Simulation summary

ZnHgGeS4 (I-4), (001) slab by HSE06, as a correction to r2SCAN+rVV10 (remark: about 1.3 eV more on a face of like energy) → ionization energy of the lowest-energy surface (HSE06) 6.59 eV, depth of the HSE06 conduction band minimum below the vacuum level 4.00 eV
Gd3ZnO (Pm-3m), (310) surface by r2SCAN+rVV10 → surface energy γ 1.21 J m-2
half-Heusler IrTiSb (F-43m) by DFT-r2SCAN → bulk modulus B0 172 GPa
Ni2Sr3O6 (R-3c) by DFT-HSE06 → theoretical band-gap energy 2.91 eV
Bi3Pd12Mn (P4/mmm) by DFT-r2SCAN (remark: the magnetic order is undecided) → largest atomic magnetic moment 4.28 μ_B, μ0M 0.22 T, abs((N_↑ − N_↓)/(N_↑ + N_↓)) at EF 6 %, energy change from FM to the most stable non-FM ordering 1 meV per magnetic atom
calcium plumbate (Pbam) by DFT-r2SCAN → magnetic moment per atom 0.00 Bohr magnetons per atom
SbAsO4 (P21/m) by r2SCAN+D4 → volumetric mass density 4.88 g cm⁻³
Sr12Ta7ReO32 (P1) by DFT-HSE06 (remark: the magnetic order is undecided) → largest atomic magnetic moment 0.83 μ_B, μ0M 0.03 T
HfNbB4 (R-3m) by DFT-r2SCAN → formation energy per atom -0.87 eV atom⁻¹
Bi2CdS4 (Fd-3m) by DFT-HSE06 → theoretical band-gap energy 1.53 eV
Cu2TeS3 (Cc) by r2SCAN+rVV10 → volumetric mass density 4.92 g cm⁻³, signed distance to the hull of all other phases (positive above) 60 meV per atom, cohesive energy of the solid 3.48 eV atom⁻¹
Th2Bi2O7 (Fd-3m) by DFT-r2SCAN → volumetric mass density 9.53 g cm⁻³, signed distance to the hull of all other phases (positive above) 165 meV per atom, cohesive energy of the solid 5.98 eV atom⁻¹
ZnMnRbAs2 (P42/mmc) by DFT-r2SCAN → atomic volume 24.6 Å^3/atom
Li3B3Te2O12 (Ia-3d) by DFT-HSE06 → theoretical band-gap energy 5.17 eV
TiSr2BaO5 (P4/ncc) by r2SCAN+U → formation energy per atom -3.25 eV atom⁻¹
PdK2Rb2Te2Cl2 (Cmmm) by r2SCAN+rVV10 → formation energy per atom -1.50 eV atom⁻¹